Formula  Case  Theory  Remark  Computed energy gap (counting any defect levels) [eV]
cubic zinc-blende Al0.75Sc0.25N with Ti substituted on 12.5% of the cation sites and 4.17% of the cation sites left vacant for charge compensation  unstressed, disorder represented by a single Al28Sc12Ti6N48 quasirandom cell  r2SCAN meta-GGA  the same calculation in HSE06 missed its lab check  2.05